compound & system & theory & remark & ΔE_TS relative to a lone neutral passivated DB and HCl gas [eV] \\
\hline
an As dangling bond (backed by one Al, one Ga and one In) near the interface of Al2O3 on As-terminated In0.5Ga0.5As(001) & 1.0 Å into the In0.5Ga0.5As from interface 2, the lower As-terminated (001) face of In0.5Ga0.5As against Al2O3, total charge 0, reaction: As-H + HCl → As-Cl + H2 & RPBE & one path at one site in one model; an end point may not be fully relaxed; more than one step, with one saddle converged; not checked against measurements & 2.40 \\